crystal & space group & theory & result & expt. \\
\hline
tetragonal Br$_6$CrCs$_2$Pb & I4/mmm & r²SCAN+U+rVV10 shifted to the HSE06 gap & ordinary index n$_o$ at 589 nm (E ⊥ c) 2.33; refractive index n$_c$ at 589 nm 2.01 & - \\
monoclinic BaK$_2$N$_4$O$_8$ & C2/m & r²SCAN shifted to the HSE06 gap & refractive index at 589 nm normal to the ab plane 1.56; n$_a$(589 nm) 1.59; refractive index n along [010] at λ = 589 nm 1.78 & - \\
VO2(M2) & C2/m & r²SCAN+U shifted to the HSE06 gap & refractive index n along [010] at λ = 589 nm 2.93; refractive index n at 33° from [100] (λ = 589 nm) 3.10; refractive index at 33° from [001] at a wavelength of 589 nm 3.27 & VO2 (P21/c): refractive index = 2.76 (at 3400 nm) \\
orthorhombic Ba$_5$Sb$_2$Si & Pnma & r²SCAN+rVV10 shifted to the HSE06 gap & n$_a$(589 nm) 3.75; refractive index n along [010] at λ = 589 nm 3.38; refractive index n$_c$ at 589 nm 3.56 & - \\
monoclinic Ba$_2$O$_2$Sb$_2$Se$_3$ & C2/m & r²SCAN+rVV10 shifted to the HSE06 gap & refractive index n$_c$ at 589 nm 2.38; n(589 nm) for E ⊥ bc 3.99; refractive index n along [010] at λ = 589 nm 5.70 & - \\
LaBi2O4Cl & P4/mmm & r²SCAN shifted to the HSE06 gap & ordinary index n$_o$ at 589 nm (E ⊥ c) 2.36; refractive index n$_c$ at 589 nm 2.23 & - \\
monoclinic MnN$_2$O$_2$ & P2$_1$/m & r²SCAN+rVV10 shifted to the HSE06 gap & refractive index at 589 nm normal to the ab plane 1.75; refractive index n along [010] at λ = 589 nm 2.00; n$_a$(589 nm) 2.00 & - \\
tetragonal Am$_2$GeMoO$_8$ & I$\bar{4}$ & r²SCAN shifted to the HSE06 gap & ordinary index n$_o$ at 589 nm (E ⊥ c) 2.36; refractive index n$_c$ at 589 nm 2.31 & - \\
triclinic O$_{12}$Y$_4$Zr$_3$ & P$\bar{1}$ & r²SCAN shifted to the HSE06 gap & refractive index at 42° from [001] at a wavelength of 589 nm 1.99; refractive index n at 45° from [100] (λ = 589 nm) 2.02; n (λ = 589 nm, E at 43° to b) 2.04 & - \\
monoclinic NpO$_6$Rb$_2$Y$_2$ & C2/m & r²SCAN shifted to the HSE06 gap & refractive index at 589 nm normal to the ab plane 1.71; refractive index n at 4° from [100] (λ = 589 nm) 1.82; n (λ = 589 nm, E at 3° to b) 1.82 & - \\
triclinic Br$_8$Cu$_2$KMo & P$\bar{1}$ & r²SCAN+U+rVV10 shifted to the HSE06 gap & n (λ = 589 nm, E at 24° to b) 1.79; refractive index n at 26° from [100] (λ = 589 nm) 1.99; refractive index at 42° from [001] at a wavelength of 589 nm 2.44 & - \\
monoclinic HgI$_3$ & C2 & r²SCAN shifted to the HSE06 gap with spin–orbit coupling & refractive index at 6° from [001] at a wavelength of 589 nm 2.40; refractive index n along [010] at λ = 589 nm 2.58; refractive index at 589 nm nearly normal to the bc plane 3.87 & - \\
monoclinic H$_2$O$_4$TmY & Pm & r²SCAN shifted to the HSE06 gap & refractive index at 589 nm normal to the ab plane 1.82; refractive index n along [010] at λ = 589 nm 1.86; n$_a$(589 nm) 1.86 & - \\
monoclinic C$_5$H$_5$AlBr$_3$N & P2$_1$/c & r²SCAN+rVV10 shifted to the HSE06 gap & refractive index at 14° from [001] at a wavelength of 589 nm 1.64; refractive index n along [010] at λ = 589 nm 1.78; refractive index n at 41° from [100] (λ = 589 nm) 1.83 & - \\
monoclinic CeCs$_2$Na$_2$S$_4$ & C2/m & r²SCAN+rVV10 shifted to the HSE06 gap & refractive index at 9° from [001] at a wavelength of 589 nm 2.18; refractive index at 589 nm nearly normal to the bc plane 2.38; refractive index n along [010] at λ = 589 nm 2.46 & - \\
triclinic Cu$_6$F$_{11}$O & P1 & r²SCAN shifted to the HSE06 gap & refractive index at 24° from [001] at a wavelength of 589 nm 1.51; refractive index n at 30° from [100] (λ = 589 nm) 2.04; n (λ = 589 nm, E at 23° to b) 2.28 & - \\